When the N_O defect in a-In-Ga-Zn-O with a cation ratio of In:Ga:Zn = 2:2:1 (4-fold O site, pre-defect In–O distances 2.10/2.11/2.16/2.65 Å) is calculated with DD-PBE0 (remark: a learned potential made the glass; not checked against measurements, and a related check on crystals missed; one site in one model), the (+/-) CTL below the CBM is 1.52 eV and the (+/-) CTL above the VBM is 1.85 eV. We ran DFT (r2SCAN) on substitutional Cl at the O site in amorphous InGaZnO4 quenched at 270 K/ps (O site coordinated by one Ga (1.83 Å), one Zn (2.02 Å) and two In (2.14, 2.21 Å) in the pristine host) (remark: a learned potential made the glass; not checked against measurements; one site in one model; in a larger cell the conduction band may take its electrons; includes a lasting rearrangement of the glass) and found that its (+/-) CTL below the CBM is -0.58 eV. We ran DFT (r2SCAN) on the N_O defect in a-In-Ga-Zn-O with a cation ratio of In:Ga:Zn = 1:4:1 (site: O, original bonds: O–Ga 1.81 Å, O–Ga 1.87 Å, O–Zn 1.94 Å) (remark: a learned potential made the glass; not checked against measurements, and a related check on crystals missed; a single hole may be bound too weakly; one site in one model) and found that its (+/0) CTL below the CBM is 1.17 eV, its (0/-) CTL below the CBM is 0.74 eV, its (+/0) CTL above the VBM is 0.72 eV and its (0/-) CTL above the VBM is 1.14 eV. When N on O's site in amorphous In-Ga oxide (In:Ga = 1:1) (at an O site originally bonded to Ga at 1.98 Å, Ga at 2.04 Å, In at 2.16 Å, In at 2.54 Å) is calculated with HSE06 (relaxed in HSE06) (remark: a learned potential made the glass; not checked against measurements, and a related check on crystals missed; the RPA puts such levels lower in energy; one site in one model), the (+/-) CTL below the CBM is 0.83 eV. We ran DD-PBE0 on interstitial O2 in amorphous In-Ga-O (In:Ga = 2:1) (at a site beside a void where it rests at charge 0 as a triplet O2 molecule, with O bonded to Ga at 2.33 Å, and O bonded to In at 2.41 Å) (remark: a learned potential made the glass; not checked against measurements, and a related check on crystals missed; one site in one model) and found that its (0/-) CTL below the CBM is 1.60 eV.